When one Hf atom on suspended single-layer 1H-MoSe2 containing one Mo vacancy (at its most stable site) is calculated with r²SCAN+rVV10, the distance from the sheet's mid-plane is 0.00 Å, the Bader charge of Hf is 1.87 e, the Hirshfeld moment of Hf is 0.17 μB, the net spin moment is 2 μB, the shortest Hf-Se distance is 2.61 Å and the shortest Hf-Mo distance is 3.31 Å.
When a Si dangling bond (backed by two Si and one O) (charge +1; 1.0 Å into the Si from the Si/SiO2 interface at the channel's lower face; nearest its centre are Si at 0.0 Å, O at 1.6 Å and Si at 2.3 Å) in a stack of aluminum-doped HfO2/SiO2 on (001) silicon is calculated with PBEsol on HSE06 geometries (remark: atoms' shifts narrowly missed their lab check; one small model of the interface), the initial-state Si 2p binding-energy shift caused by the defect (one atom 0.0 Å from the defect's centre) is 1.37 eV, the initial-state O 1s binding-energy shift caused by the defect (one atom 1.6 Å from the defect's centre) is 0.96 eV, the initial-state Si 2p binding-energy shift caused by the defect (mean over 2 atoms 2.3 Å from the defect's centre) is 0.67 eV, the initial-state Si 2p binding-energy shift caused by the defect (one atom 3.0 Å from the defect's centre) is 0.46 eV, the initial-state Si 2p binding-energy shift caused by the defect (one atom 3.2 Å from the defect's centre) is 0.52 eV and the initial-state Si 2p binding-energy shift caused by the defect (one atom 3.4 Å from the defect's centre) is 0.45 eV.